According to HSE06, Sn at the Bi position (SnBi) in Pt₉In₂Bi (No. 123) (sublattice concentration 1/4) has an energy of substitution of -1.37 eV.

At the PBEsol+SOC level, RbNdS₂ (No. 166) shows a magnetic moment per atom of 0.74 Bohr magnetons per atom.

According to r2SCAN, Fe₂CoPd₉ (No. 123) has a N(E) within ~0.4 eV of EF of 0.767 states/eV per atom, a spin polarization near the Fermi level of -45.48 % and a max. atomic spin moment ms of 3.575 μ_B.

According to HSE06, a neutral Al vacancy (VAl) (next to 9 Al, 2 La and 1 Pd) in LaPdAl₁₁ (No. 2) (26-atom supercell, referenced to the pure elements) (remark: doubtful: it includes the strain energy of another functional's geometry) has a defect formation energy of 0.51 eV.

At the rev-vdW-DF2 level, Ga₃Bi₂SbSe₆Te₃ (No. 157) shows a formation enthalpy of -0.28 eV atom⁻¹.

According to HSE06, Cr at the Al position (CrAl) (next to 6 Al and 8 Ru) in Ru₂Al₃ (No. 139) (sublattice concentration 1/15) (remark: doubtful: it includes the strain energy of another functional's geometry) has an energy of substitution of 1.81 eV.

At the r2SCAN level, Sr₂Zn₃Al₅ (No. 115) (remark: doubtful) shows a N(E) within ~0.4 eV of EF of 0.324 states/eV per atom.

At the PBEsol level, As substituting for Sn (2-fold site) in CaSn2O4 (Imma) (25% As) shows a net spin magnetic moment per cell of 1 μ_B and a max. atomic spin moment ms of 0.191 μ_B.

At the PBEsol level, a (010) film of Hf₂CuGe (ca. 8 Å thick, in the ordered crystal's own setting) shows a vacuum work function of 3.80 eV.

According to BEEF-vdW, a sheet of Ca₂FeO₃Br (No. 129) (1 layer thick) (remark: not the ground state) has a N(E) within ~0.2 eV of EF of 0.355 states/eV per atom, a spin polarization near the Fermi level of -74.41 % and a max. atomic spin moment ms of 3.514 μ_B.

At the r2SCAN+D3(BJ) level, the (100) facet of IrPd₂Zn₅ (No. 139) (3.9 Å thick film) shows a vacuum work function of 4.27 eV.

At the PET-OMat-S (machine-learned potential) level, Au substituting for Rh in Mg4RhCu3 (P4/mmm) (1 in 4) shows an energy of substitution of -0.15 eV.